Simulation summary

r²SCAN+rVV10 predicts that the band of the Si-P stretch of PH2 bonded to Si (mixed with the motion of the slab's own bonds; one mode per cell) at the reacting site after the step PH3(g) → PH2* + H* (at two neighbouring top atoms (bare Si and bare Si)) on otherwise H-covered Si(111) (1.2 nm² cell) (remark: the product may have lower forms) has a harmonic frequency of 460 cm-1 and a harmonic frequency of the deuterated isotopologue (D replacing H) of 447 cm-1.

r²SCAN+rVV10 gives the band of the O-H stretch of hydrogen-bonded OH bonded to Si (the higher in wavenumber of 2 such; one mode per cell) at the reacting site before the step O-H* + SiH3(NiPr2) → O-SiH3* + HNiPr2 on amorphous SiO2 with 4.1 OH per nm² (1.5 nm² cell) (remark: such values missed their lab check in r2SCAN+rVV10; one small patch, and a learned potential made the glass) a harmonic frequency of 3607 cm-1 and a harmonic frequency of the deuterated isotopologue (D replacing H) of 2625 cm-1.